Computed values

formula & symmetry & system & method & remark & result & lab value \\
\hline
2H-CuAlO2 & P63/mmc & temperature: 300 & Boltzmann equation in r2SCAN & - & r2SCAN BTE lattice thermal conductivity at 300 K, averaged over x, y and z 63.83 W m⁻¹ K⁻¹ & CuAlO2 (delafossite, R-3m): thermal conductivity 3.5 W/(m K) (298 K, bulk material) \\
Li$_{9}$Cu$_{4}$Cl$_{7}$ & P4/mmm, #123 & - & optB86b-vdW & - & heat of formation -1.4 eV per atom & - \\
YBO$_{2}$Se & Cmc2$_{1}$, #36 & - & r2SCAN & - & G-modulus 19 GPa; Young's modulus E 51 GPa & - \\
LiCaN & Pnma, #62 & - & Boltzmann equation in r2SCAN & - & proportion of κ$_{L}$ due to wave-like phonon tunnelling at 300 K (Boltzmann equation, r2SCAN) 4 %; r2SCAN BTE lattice thermal conductivity at 300 K, averaged over x, y and z 9.01 W m⁻¹ K⁻¹ & - \\
KCrTe$_{2}$ & R$\bar{3}$m, #166 & - & r2SCAN & the magnetic order is undecided & total magnetic moment per atom 0.8 μ_B/atom & - \\
ScGa$_{2}$Cl$_{4}$F & P4/mmm, #123 & - & r2SCAN+rVV10 with independent particles and HSE06's gap, where absorption reaches 1 per μm & - & optical absorption edge taken at α = 1 μm⁻¹ 3.50 eV & - \\
full-Heusler YPd$_{2}$Bi & - & - & PBE & - & V/N 21 A^3/atom & - \\
2H-NbSe2 & P63/mmc & - & r2SCAN+rVV10 & the magnetic order is undecided & total magnetic moment per atom 0.3 μ_B/atom & - \\